MACE-MPA-0 (machine-learned potential) predicts that the (010) facet of SnPtO4 [Cmmm] (9.9 Å film) has a surface energy of 0.78 J/m2.
rMS-RPBEl gives the (100) facet of SrCuNiP2 [I-4m2] (12.0 Å film) (remark: doubtful: it includes the strain energy of another functional's geometry) a surface energy of 0.89 J/m2.
r2SCAN meta-GGA gives the (100) facet of CoNiCu [P4/nmm] (4.9 Å film) (remark: doubtful: it includes the strain energy of another functional's geometry) a surface energy of 2.30 J/m2.
DFT-LDA gives the (11-20) facet of CsAgSnCl6 [P312] (13.6 Å film) (remark: doubtful: it includes the strain energy of another functional's geometry) a surface energy of 0.29 J/m2.
DFT (PBEsol) predicts that the (100) facet of ordered In0.5Al0.5As0.5Sb0.5 [Pmn2_1] (10.8 Å film) has a surface energy of 0.52 J/m2.
BLYP gives the (10-10) facet of PdAuIn2 [P-3m1] (14.5 Å film) (remark: doubtful: it includes the strain energy of another functional's geometry) a surface energy of 0.48 J/m2.
HSE12s gives the (101) facet of RhPdBi4 [P4/mmm] (7.7 Å film) (remark: doubtful: it includes the strain energy of another functional's geometry) a surface energy of 0.54 J/m2.
DFT (PBEsol) predicts that the (001) facet of VP4 [C2/m] (9.8 Å film) has a surface energy of 1.54 J/m2.
r2SCAN meta-GGA gives the (001) facet of alpha-TeVO4 (12.1 Å film) a surface energy of 0.51 J/m2.
r2SCAN+rVV10 predicts that the (001) surface of Zr5Ni2 [C2/c] (9.3 Å film) has a surface energy of 1.95 J/m2.
r2SCAN meta-GGA predicts that the (001) surface of MoCo2 [Cmcm] (4.1 Å film) (remark: doubtful: it includes the strain energy of another functional's geometry) has a surface energy of 2.44 J/m2.
MACE-MPA-0 (machine-learned potential) predicts that the (100) surface of Mg2ScZn [I4/mmm] (9.0 Å film) has a surface energy of 0.97 J/m2.
HSE06 hybrid DFT predicts that the (101) facet of L10 VRh (8.7 Å film) (remark: doubtful: it includes the strain energy of another functional's geometry) has a surface energy of 2.58 J/m2.
DFT (PBEsol) gives the (010) facet of Sc2TiRu3Si3 [Amm2] (17.4 Å film) a surface energy of 2.40 J/m2.
HSE06 hybrid DFT predicts that the (100) facet of CaHOF [Pmn2_1] (10.6 Å film) has a surface energy of 0.77 J/m2.
SevenNet-l3i5 (machine-learned potential) gives the (010) surface of IrCoNiAl3 [Amm2] (4.1 Å film) a surface energy of 1.64 J/m2.
BEEF-vdW gives the (110) surface of Rh4PtAl5 [P4/mmm] (8.3 Å film) (remark: doubtful: it includes the strain energy of another functional's geometry) a surface energy of 1.70 J/m2.
r2SCAN meta-GGA gives the (11-20) facet of Ti4SnC2P [P-6m2] (7.9 Å film) a surface energy of 2.23 J/m2.
r2SCAN meta-GGA predicts that the (10-10) surface of HfCrP [P-62m] (17.0 Å film) (remark: doubtful: it includes the strain energy of another functional's geometry) has a surface energy of 2.10 J/m2.
r2SCAN meta-GGA predicts that the (101) facet of BaIn2Te4 [P4/nbm] (5.4 Å film) has a surface energy of 0.24 J/m2.
PET-OMAD-S (machine-learned potential) predicts that the (11-20) facet of InSnBr3 [R3c] (15.9 Å film) has a surface energy of 0.11 J/m2.
r2SCAN meta-GGA predicts that the (11-20) facet of TaVMoC2 [R3m] (4.5 Å film) has a surface energy of 3.22 J/m2.
DFT (PBEsol) predicts that the (10-10) facet of CsNiI3 [P6_3/mmc] (20.5 Å film) (remark: not the ground state) has a surface energy of 0.09 J/m2.
rev-vdW-DF2 gives the (11-20) facet of ordered Ba0.5Sr0.25Ca0.25 [R3m] (4.2 Å film) (remark: doubtful: it includes the strain energy of another functional's geometry) a surface energy of 0.42 J/m2.